DFT results

Ir(NH$_3$)$_6$³⁺ (aq), octahedral, singlet
functional: B3LYP-D4/C-PCM with no outer waters
Ir–N(ammine) bond distance: 2.106 Å